Formula & System & Functional & Remark & C$_{44}$ [GPa] & C$_{55}$ [GPa] & C$_{66}$ [GPa] \\
\hline
Y,Ce-codoped polar orthorhombic (Pca2_1) HfO$_{2}$ with Y on 12.5% and Ce on 6.25% of the cation sites and compensating vacancies on 3.12% of the O sites & zero stress, single Hf$_{26}$Y$_{4}$Ce$_{2}$O$_{62}$ SQS, single domain, axis 1 ∥ long axis, axis 3 ∥ P (fluorite reference) & PBEsol & not checked against measurements; the polar phase is strongly distorted & 67 & 58 & 69 \\
polar Pca2₁ ZrO$_{2}$ containing Sc on 6.25% of cation sites together with compensating O-site vacancies on 1.56% of O sites & one Zr$_{30}$Sc$_{2}$O$_{63}$ quasi-random supercell as a single-domain (001) film, equibiaxial strain of +2%, Voigt axes set with 1 on the long axis and 3 on the polarization vector counted from the fluorite structure & PBEsol & not checked against measurements & 72 & 60 & 89 \\
polar orthorhombic (Pca21) Hf0.5Zr0.5O2 with Ca on 3.12% of the cation sites and compensating vacancies on 1.56% of the O sites & (001) film at -3% biaxial strain, one quasi-random Zr16Hf15CaO63 cell, single domain, axis 1 the long one and 3 along the polarization as counted from fluorite & PBEsol & not checked against measurements & 85 & 93 & 136 \\
polar Pca2₁ Hf$_{0.5}$Zr$_{0.5}$O$_{2}$ containing Ca on 6.25% of cation sites together with compensating O-site vacancies on 3.12% of O sites & one Hf$_{15}$Zr$_{15}$Ca$_{2}$O$_{62}$ quasi-random supercell as a single-domain (111) film, equibiaxial strain of 0%, Voigt axes set with 1 on the long axis and 3 on the polarization vector counted from the fluorite structure & r2SCAN & not checked against measurements & 82 & 72 & 104 \\
Hf$_{0.5}$Zr$_{0.5}$O$_{2}$:(Sc,Ta) in the polar Pca2₁ phase, on 12.5% and 12.5% of cation sites respectively & zero stress, single Hf$_{12}$Zr$_{12}$Sc$_{4}$Ta$_{4}$O$_{64}$ SQS, single domain, axis 1 ∥ long axis, axis 3 ∥ P (fluorite reference) & r2SCAN & not checked against measurements & 89 & 83 & 125 \\
Hf$_{0.5}$Zr$_{0.5}$O$_{2}$:(Ba,Ta) in the polar Pca2₁ phase, on 6.25% and 12.5% of cation sites respectively & zero stress, single Hf$_{13}$Zr$_{13}$Ta$_{4}$Ba$_{2}$O$_{64}$ SQS, single domain, axis 1 ∥ long axis, axis 3 ∥ P (fluorite reference) & LDA & not checked against measurements & 86 & 87 & 114 \\
Gd,Ti-codoped polar orthorhombic (Pca2_1) ZrO$_{2}$ with Gd on 12.5% and Ti on 6.25% of the cation sites and compensating vacancies on 3.12% of the O sites & zero stress, single Zr$_{26}$Gd$_{4}$Ti$_{2}$O$_{62}$ SQS, single domain, axis 1 ∥ long axis, axis 3 ∥ P (fluorite reference) & LDA & not checked against measurements; the polar phase is strongly distorted & 71 & 64 & 81 \\
polar Pca2₁ HfO$_{2}$ containing Ba on 3.12% of cation sites together with compensating O-site vacancies on 1.56% of O sites & one Hf$_{31}$BaO$_{63}$ quasi-random supercell as a single-domain (111) film, equibiaxial strain of +1%, Voigt axes set with 1 on the long axis and 3 on the polarization vector counted from the fluorite structure & r2SCAN & not checked against measurements & 90 & 76 & 114 \\
orthorhombic (oIII, Pca2_1) HfO$_{2}$ with 3.12% of its oxygen sites left vacant without charge compensation & no applied stress, Hf$_{32}$O$_{62}$ model cell, single-domain crystal, axis convention: 1 the longest axis, 3 parallel to P on the fluorite-referenced branch & r²SCAN+rVV10 & not checked against measurements & 98 & 99 & 141 \\
polar orthorhombic (Pca21) HfO2 with Al on 12.5% of the cation sites and compensating vacancies on 3.12% of the O sites, with the dopants filling adjacent cation planes in turn, normal to the polar phase's c axis & stress-free, Hf28Al4O62 cell, single domain, axis 1 the long one and 3 along the polarization as counted from fluorite & r2SCAN & not checked against measurements & 70 & 33 & 95 \\
Ce-doped polar orthorhombic HfO$_{2}$ (Pca2₁) with Ce on 6.25% of cation sites & one Hf$_{30}$Ce$_{2}$O$_{64}$ quasi-random supercell as a single-domain (001) film, equibiaxial strain of -3%, Voigt axes set with 1 on the long axis and 3 on the polarization vector counted from the fluorite structure & PBEsol & not checked against measurements & 93 & 101 & 150 \\
HfO$_{2}$:(Y,Ta) in the polar Pca2₁ phase, on 12.5% and 12.5% of cation sites respectively & zero stress, single Hf$_{24}$Y$_{4}$Ta$_{4}$O$_{64}$ SQS, single domain, axis 1 ∥ long axis, axis 3 ∥ P (fluorite reference) & HSE06 & not checked against measurements & 93 & 80 & 124 \\
Y,Ge-codoped polar orthorhombic (Pca2_1) Hf$_{0.5}$Zr$_{0.5}$O$_{2}$ with Y on 6.25% and Ge on 3.12% of the cation sites and compensating vacancies on 1.56% of the O sites & zero stress, single Zr$_{15}$Hf$_{14}$Y$_{2}$GeO$_{63}$ SQS, single domain, axis 1 ∥ long axis, axis 3 ∥ P (fluorite reference) & HSE06 & not checked against measurements & 77 & 67 & 106 \\
Ti-doped polar orthorhombic ZrO$_{2}$ (Pca2₁) with Ti on 12.5% of cation sites & zero stress, single Zr$_{28}$Ti$_{4}$O$_{64}$ SQS, single domain, axis 1 ∥ long axis, axis 3 ∥ P (fluorite reference) & HSE06 & not checked against measurements & 80 & 40 & 95 \\
polar orthorhombic (Pca21) Hf0.5Zr0.5O2 with Pb on 9.38% of the cation sites and compensating vacancies on 4.69% of the O sites & stress-free, one quasi-random Zr15Hf14Pb3O61 cell, single domain, axis 1 the long one and 3 along the polarization as counted from fluorite & LDA & not checked against measurements & 77 & 75 & 93 \\
polar Pca2₁ HfO$_{2}$ containing Ba on 6.25% of cation sites together with compensating O-site vacancies on 3.12% of O sites & one Hf$_{30}$Ba$_{2}$O$_{62}$ quasi-random supercell as a single-domain (001) film, equibiaxial strain of 0%, Voigt axes set with 1 on the long axis and 3 on the polarization vector counted from the fluorite structure & r2SCAN & not checked against measurements & 90 & 76 & 105 \\
polar orthorhombic (Pca21) Hf0.5Zr0.5O2 with Ga on 18.8% of the cation sites and compensating vacancies on 4.69% of the O sites & stress-free, one quasi-random Hf13Zr13Ga6O61 cell, single domain, axis 1 the long one and 3 along the polarization as counted from fluorite & PBEsol & not checked against measurements & 69 & 49 & 84 \\
polar orthorhombic (Pca21) HfO2 with Ba on 6.25% of the cation sites and Mo on 6.25% of the cation sites & stress-free, one quasi-random Hf28Ba2Mo2O64 cell, single domain, axis 1 the long one and 3 along the polarization as counted from fluorite & r²SCAN+rVV10 & not checked against measurements & 81 & 69 & 104 \\
polar Pca2₁ Hf$_{0.5}$Zr$_{0.5}$O$_{2}$ containing Eu on 6.25% of cation sites together with compensating O-site vacancies on 1.56% of O sites & zero stress, single Hf$_{15}$Zr$_{15}$Eu$_{2}$O$_{63}$ SQS, single domain, axis 1 ∥ long axis, axis 3 ∥ P (fluorite reference) & r²SCAN+rVV10 & not checked against measurements & 87 & 82 & 117 \\
Ce-doped polar orthorhombic Hf$_{0.5}$Zr$_{0.5}$O$_{2}$ (Pca2₁) with Ce on 12.5% of cation sites & one Hf$_{14}$Zr$_{14}$Ce$_{4}$O$_{64}$ quasi-random supercell as a single-domain (111) film, equibiaxial strain of +2%, Voigt axes set with 1 on the long axis and 3 on the polarization vector counted from the fluorite structure & PBEsol & not checked against measurements & 73 & 59 & 93 \\
polar Pca2₁ HfO$_{2}$ containing Fe on 18.8% of cation sites together with compensating O-site vacancies on 4.69% of O sites & zero stress, single Hf$_{26}$Fe$_{6}$O$_{61}$ SQS, single domain, axis 1 ∥ long axis, axis 3 ∥ P (fluorite reference) & PBEsol & not checked against measurements; the gap is narrow, which makes responses unsure & 60 & 49 & 88 \\
polar orthorhombic ZrO$_{2}$ (space group Pca2₁) & (011) layer strained biaxially by -1%, no domain walls, long axis as 1 and polarization direction as 3, fluorite taken as the nonpolar reference & PBEsol & not checked against measurements & 82 & 90 & 127 \\
polar Pca2₁ ZrO$_{2}$ containing Al on 6.25% of cation sites together with compensating O-site vacancies on 1.56% of O sites & one Zr$_{30}$Al$_{2}$O$_{63}$ quasi-random supercell as a single-domain (111) film, equibiaxial strain of 0%, Voigt axes set with 1 on the long axis and 3 on the polarization vector counted from the fluorite structure & r2SCAN & not checked against measurements & 69 & 49 & 86 \\
HfO$_{2}$:(Sc,P) in the polar Pca2₁ phase, on 9.38% and 9.38% of cation sites respectively & zero stress, single Hf$_{26}$Sc$_{3}$P$_{3}$O$_{64}$ SQS, single domain, axis 1 ∥ long axis, axis 3 ∥ P (fluorite reference) & r²SCAN+rVV10 & not checked against measurements & 81 & 60 & 83 \\